Computed values

Q: What does GGA-PBE give for GeSi5N8 (Pm) (-2.4% biaxial strain in the (001) plane) (remark: doubtful)?
A: The average electron effective mass is 0.79 m₀.

Task: estimate the revTPSS result for ordered Hf0.5Ti0.5O2 (I41md) (at 15 gigapascals).
Answer: average electron effective mass 1.74 m₀

In experiments on TiO2 (anatase, I41/amd), the electron mass is 1 m_e (smallest effective mass, slightly oxygen-deficient).
Q: What does PBEsol+U give for TiO2(B) (C2/m)?
A: The average electron effective mass is 2.55 m₀.

Task: estimate the r²SCAN result for α-lithium aluminate (R-3m).
Answer: average electron effective mass 0.52 m₀

Q: What does GGA-PBEsol give for MgPb4S3Se2 (Cm) (+3% shear strain between [001] and [010])?
A: The average electron effective mass is 0.21 m₀.

Task: estimate the GGA-PBE result for ordered Ge1.5Si1.5N4 (Cc).
Answer: average electron effective mass 0.37 m₀

Task: estimate the GGA-PBE result for rutile-type calcium bromide.
Answer: average electron effective mass 0.85 m₀

Q: What does GGA-PBE give for ordered Ta0.5Nb0.5N (Imm2)?
A: The average electron effective mass is 0.47 m₀.

Q: What does GGA-PBE give for Al4P2AsSb (Cm) (remark: doubtful)?
A: The average electron effective mass is 0.33 m₀.

Task: estimate the GGA-PBEsol result for Pb2TiSnO6 (P4/mmm) (remark: doubtful).
Answer: average electron effective mass 0.71 m₀

Task: estimate the PBE+D3 result for Sn3GeSi2N8 (Pm) ((001) in-plane biaxial strain of -1.2%).
Answer: average electron effective mass 0.24 m₀

Q: What does revPBE give for PbCdSe2 (R-3m)?
A: The average electron effective mass is 0.20 m₀.